We ran r2SCAN on In2AlP3 (#156) and found that its unit cell dimension a is 4.072 angstrom and its cell length c is 20.00 angstrom. When HfZrTaSe6 (P3m1) is calculated with rVV10, the mean density of states in a window of roughly ±0.4 eV centred on E_F is 0.309 states/eV per atom. When Mg2NF (#141) is calculated with HSE06, the unit cell dimension a is 4.166 angstrom, the cell length c is 10.07 angstrom, the calculated density is 3.102 g/cm3, the ⟨d_NN⟩ is 2.118 angstrom and the minimum atomic pair distance r_min is 2.118 angstrom. Experimentally, Mg2NF (I41/amd) has a = 4.186, c = 10.042 Å (tetragonal, powder X-ray diffraction) and a density of 3.07 g/cm³ (tetragonal, X-ray density, powder X-ray diffraction). We ran LAK on Sr substituting for Mg in NiAs-type MgTe (P63/mmc) (1 in 24) and found that its calculated largest spacing between adjacent energy levels near the Fermi level is 1.457 eV and its calculated electronic gap between occupied and empty levels is 1.457 eV. Measurements on undoped MgTe (phase not stated) find a band gap of 3.6 eV. When ordered NiSe0.5S1.5 (#164) is calculated with MS1, the mean density of states in a window of roughly ±0.4 eV centred on E_F is 0.370 states/eV per atom. We ran r2SCAN on PdSe (#84) and found that its unit cell dimension a is 6.790 angstrom, its cell length c is 6.960 angstrom, its calculated density is 7.676 g/cm3, its ⟨d_NN⟩ is 2.452 angstrom and its average nearest-neighbor distance around Se (CN = 4) is 2.464 angstrom. In the lab, PdSe (P42/m) shows a = 6.73, c = 6.91 Å (B34) and a density of 7.8 g/cm³. When Ti4SiN2 (#63) is calculated with PBEsol, the mean density of states in a window of roughly ±0.4 eV centred on E_F is 0.508 states/eV per atom. We ran r2SCAN on a neutral Co vacancy in Co2Ga2Sn (P-3m1) (30-atom cell) and found that its mean density of states in a window of roughly ±0.4 eV centred on E_F is 0.640 states/eV per atom. We ran r2SCAN on a neutral Sc vacancy in ScBi3S6 (P21/m) (40-atom cell, from the pure elements) and found that its E_form is 7.67 eV. We ran BLYP on the (100) surface of LiAuS2 (C2/m) (10.1 Å film) and found that its electron affinity is 5.05 eV. When ordered OsOBr1.5Cl0.5 (#5) is calculated with TM (remark: doubtful), the mean density of states in a window of roughly ±0.4 eV centred on E_F is 0.266 states/eV per atom. When LuSc3In2F14 (#44) is calculated with PBEsol, the calculated electronic band gap is 3.77 eV. When the (010) surface plane of Ag2NiGaF8 (#65) (3.7 Å film) is calculated with r2SCAN+rVV10, the work function Φ is 7.39 eV. When RhPt3Sb8 (#148) is calculated with r2SCAN, the mean atomic volume is 22.7 Å³ per atom. We ran LDA+SOC on a (001)-oriented film of Ta2W3 (about 8 Å thick ({100} on the underlying cubic axes)) and found that its work function Φ is 4.36 eV. We ran r2SCAN on FeB (#187) and found that its mean density of states in a window of roughly ±0.4 eV centred on E_F is 0.428 states/eV per atom. When the (010) surface plane of NiCu5Al4 (#8) (8.1 Å film) is calculated with N12, the mean density of states in a window of roughly ±0.2 eV centred on E_F is 0.407 states/eV per atom. We ran r2SCAN+SOC on the (11-20) surface plane of Ag6Al (#148) (7.6 Å film) (remark: doubtful: it includes the strain energy of another functional's geometry) and found that its surface energy σ is 1.09 J m⁻². We ran LDA on ordered Co2WSi0.5Ge1.5 (#38) (remark: doubtful: the cell and its end members may not have kept one structure) and found that its E_mix (ref. Co2WSi2 and Co2WGe2, both I4/mmm) is 0.461 meV atom⁻¹. We ran PET-OMat-S (machine-learned potential) on NaIn2I3 (#71) and found that its compression modulus is 14 GPa. We ran SevenNet-0 (machine-learned potential) on PbSnTe2 (#123) and found that its mean atomic volume is 34.3 Å³ per atom. We ran HSE12s on Mn4AuC2As (P-6m2) and found that its mean density of states in a window of roughly ±0.2 eV centred on E_F is 0.364 states/eV per atom, its spin polarisation of the electronic states near the Fermi level is 6.91 % and its highest spin moment of any atom is 3.562 μ_B. We ran LDA on a sheet of Hf3TiS4Se4 and found that its valence band maximum below the vacuum level is 5.92 eV. We ran PBEsol on the (101) surface plane of MgV2Ir3 (#123) (8.2 Å film) and found that its calculated electronic band gap is 0.00 eV. When neutral interstitial molybdenum in ordered W0.5Mo1.5C (#3) (24-atom cell, from the pure elements) is calculated with LDA (remark: doubtful: it includes the strain energy of another functional's geometry), the E_form is 5.40 eV. When a neutral vacancy on the aluminum sublattice (site 5 of 5) in Ga2Al5P5As2 (#8) (28-atom cell, from the pure elements) is calculated with r2SCAN (remark: doubtful), the E_form is 5.12 eV. When a neutral vacancy on the copper sublattice (site 1 of 3) in AuCu5 (#65) (36-atom cell, Au-rich) is calculated with r2SCAN, the E_form is 0.68 eV. When the (100) surface plane of RhGeTe (#61) (9.5 Å film) is calculated with r2SCAN+D3(BJ), the valence band maximum below the vacuum level is 4.98 eV. When the (10-10) surface plane of Sc3Ru2IrAl3 (#189) (5.9 Å film) is calculated with rev-vdW-DF2, the work function Φ is 3.85 eV. We ran HISS on CaPdAuAg (I-4m2) and found that its calculated electronic band gap is 0.00 eV. We ran LDA on a neutral vacancy on the strontium sublattice (8-fold site) in Sr5Si2As (#140) (32-atom cell) and found that its mean density of states in a window of roughly ±0.4 eV centred on E_F is 0.419 states/eV per atom. We ran r2SCAN on Ir5ZnAl4 (P4/mmm) and found that its ΔE_f is -0.92 eV per atom.